DFT results

Q: What does MACE-MPA-0 (machine-learned potential) give for CaCoNi$_2$Ga$_4$ [No. 166] (+0.75% equibiaxial strain in (10$\bar{1}$0))?
A: The volume per atom is 16 Å³ per atom.